Computed values

| Crystal | Symmetry | Case | Functional | Remark | Result |
|---|---|---|---|---|---|
| HfZrO₄ | P1̄, No. 2 | B dopant on an O site (BO), ordered alloy, host site 2i (neighbors: 1 × Hf, 2 × Zr, 1 × O, ⟨d⟩ = 2.20 Å) | r2SCAN with HSE06 band edges | the host's gap may be too narrow | transition level (+3/+1) above E_v 3.56 eV; transition level (+3/+1) below E_c 1.82 eV; transition level (-1/-3) above E_v 4.55 eV; transition level (-1/-3) below E_c 0.83 eV |
| Cu in place of one Si atom 0.6 Å below the Si-terminated hexagonal MoSi2(10-11) surface | - | - | BEEF-vdW on rescaled rev-vdW-DF2 geometries | the same calculation in rev-vdW-DF2 missed its lab check on pure metals | substitutional formation energy E_form (Cu supplied by solid copper, Si removed to solid silicon) 0.81 eV; seg. energy (ref. like site at depth 4.5 Å, negative favors this site) -0.37 eV |
| Cr-doped antipolar orthorhombic Pbca ZrO₂ with 12.5% Cr on the cation sites and 3.12% charge-compensating O vacancies on the O sites | - | unstressed, disorder represented by a single Zr₂₈Cr₄O₆₂ quasirandom cell | LDA | not checked against measurements | energy relative to the polar orthorhombic Pca2_1 phase -2.6 meV per formula unit |
| SiCl3 adsorbed on Si-terminated ZrSi2(021) (axes c < a < b) | - | - | rev-vdW-DF2 | - | shortest bond from adsorbate Si to surface Si 2.31 Å; minimum adsorbate–surface Cl–Zr distance 2.97 Å; max. Cl-Si bond length (adsorbate) 2.12 Å |
| a-InGaZnO₄ obtained at a quenching rate of 270 K ps⁻¹ | - | Ga atom (with a share of the trapped electrons; neighbours O at 1.82, 1.90 and 1.93 Å; nearest metal In at 2.72 Å; 1.63 Å from the defect) at an O vacancy (charge 0; the missing O was bonded to 2 In and 1 Ga; nearest metals Ga at 1.6 Å, In at 1.7 Å, In at 2.5 Å, In at 3.5 Å and In at 3.5 Å) | HSE06 ΔSCF on r2SCAN geometries | not checked against measurements; a learned potential made the glass | Ga 2p BE shift vs. mean Ga BE of the defect-free film -0.46 eV |
| gaseous InMe(SiH3)⁻ | - | anion of: methyl(silyl)indium | ωB97M-V//ωB97X-D3(BJ) | - | lowest-energy spin multiplicity 1 |
| ZB AlN containing 25% scandium (cation basis) | - | unstressed, disorder represented by a single Al₃₆Sc₁₂N₄₈ quasirandom cell | LDA | not checked against measurements | relative energy with respect to the wurtzite phase 66.9 meV per formula unit |
| amorphous indium-zinc oxide (1:3 In:Zn) | - | Zn atom (bonded to 4 O; 3.06 Å from the defect) at an O vacancy (charge 0; the missing O was bonded to 2 In and 1 Zn; nearest metals Zn at 1.6 Å, In at 1.9 Å, In at 2.3 Å, Zn at 2.7 Å and Zn at 3.1 Å) | HSE06 on r2SCAN geometries | such values missed their lab check; a learned potential made the glass; it may ionize in a larger cell | ⁶⁷Zn quadrupolar coupling constant C_Q -28.4 MHz |